Simulation summary

r²SCAN ΔSCF on r²SCAN+rVV10 geometries predicts that a Cl atom (in Cl2H3HfN2; bonded to Hf; one of 2 alike) of the adsorbed product of the step O-HfCl3* + N2H4 → O-HfCl2(NHNH2)* + HCl (earlier: HfCl4 binds at O-H and loses Cl as HCl) on α-cristobalite SiO2(101) with 4.9 single silanols per nm² (coverage 0.61 per nm²) (remark: not checked against measurements; the product may have lower forms) has a Cl 2p3/2 CLS vs. Hf-bonded Cl in gas-phase HfCl4 of -1.66 eV, a Cl 2p3/2 binding-energy shift excluding final-state relaxation, relative to Cl bound to Hf in gaseous HfCl4 of -1.10 eV and a final-state relaxation contribution to the Cl 2p3/2 chemical shift from chlorine bonded to hafnium in the free HfCl4 molecule of -0.56 eV.
ωB97M-V/SMD//B3LYP-D4 predicts that the reaction of Ge(OH)3(OGeF2(OH)) with HCl in water to yield GeF2Cl(OH) and Ge(OH)4 (1 M undissociated species in pure water, implicit solvent only) (remark: checked against only a few measurements) has a Δ_rG(25 °C) of -22.8 kJ/mol and a change in electronic energy on reaction of -17.6 kJ/mol.
B2GP-PLYP-D3(BJ)//ωB97X-D3(BJ) gives the gas-phase dissociative electron attachment e⁻ + n-C6H14 → CH3CH2CH2CH2CH2⁻ + CH3 (parent molecule: hexane) (remark: not checked against measurements) a thermochemical threshold at 0 K of 3.80 eV.
detailed balance with unit sticking on rev-vdW-DF2 predicts that Si-terminated PtSi(011) slab (axes b < a < c) carrying adsorbed HCN (remark: this method missed its lab check on binding energies) has a log10(k_d/s⁻¹) for desorption at 200 °C of 5.0, a log10(k_d/s⁻¹) for desorption at 300 °C of 7.0 and a log10(k_d/s⁻¹) for desorption at 400 °C of 8.4.